Computed values

An In atom (bonded to 6 O; 3.63 Å from the defect) at an O vacancy holding two H (charge +2; as one H on metal and a hydroxyl; the missing O was bonded to 2 In and 1 Ga; nearest metals Ga at 1.9 Å, In at 2.0 Å, In at 2.3 Å, Ga at 3.3 Å and Zn at 3.6 Å) in amorphous InGaZnO4 (cooled at 3 K/ps) was studied in LAK on r²SCAN geometries (remark: such values missed their lab check, which had only other elements; a learned potential made the glass), where its ¹¹⁵In NQCC (C_Q) equals 197 MHz.
Within r²SCAN, an In atom (bonded to 6 O; 3.96 Å from the defect) at an O vacancy holding one H (charge -1; as H on metal; the missing O was bonded to 3 In and 1 Zn; nearest metals In at 1.9 Å, In at 2.2 Å, In at 2.2 Å, In at 2.4 Å and Zn at 2.9 Å) in amorphous phase of In-Ga-Zn-O with 4:2:3 cation stoichiometry (remark: such values missed their lab check, which had only other elements; a learned potential made the glass; it may ionize in a larger cell; metals trap two of the electrons, and in HSE06 such forms are almost never as stable as charge +1) is found to have a ¹¹⁵In NQCC (C_Q) of 222 MHz and an electric field gradient asymmetry parameter of 0.76.
An In atom (bonded to 5 O at 2.08 to 2.24 Å) (the lower in coupling of 2 such) in amorphous-phase In$_2$O$_3$ (quenched structure 3, no defects) was studied in HSE06 on r²SCAN geometries (remark: such values missed their lab check, which had only other elements; a learned potential made the glass), where its ¹¹⁵In NQCC (C_Q) equals 103 MHz.
An In atom (bonded to 5 O; 2.63 Å from the defect) at interstitial H (charge +1; as a hydroxyl; nearest metals Zn at 2.2 Å, In at 2.5 Å, In at 2.6 Å, In at 2.7 Å and In at 2.9 Å) in amorphous phase of In-Ga-Zn-O with 10:1:1 cation stoichiometry was studied in r²SCAN (remark: such values missed their lab check, which had only other elements; a learned potential made the glass), where its ¹¹⁵In NQCC (C_Q) equals -243 MHz and its electric field gradient asymmetry parameter equals 0.55.
Within r²SCAN, an In atom (bonded to 6 O; 3.62 Å from the defect) at an O vacancy holding one H (charge -1; as H on metal; the missing O was bonded to 3 In and 1 Ga; nearest metals Ga at 1.4 Å, In at 2.0 Å, In at 2.5 Å, In at 3.6 Å and Ga at 3.9 Å) in amorphous phase of In-Ga-Zn-O with 3:1:1 cation stoichiometry (remark: such values missed their lab check, which had only other elements; a learned potential made the glass; metals trap two of the electrons, and in HSE06 such forms are almost never as stable as charge +1) is found to have a ¹¹⁵In NQCC (C_Q) of -111 MHz and an electric field gradient asymmetry parameter of 0.14.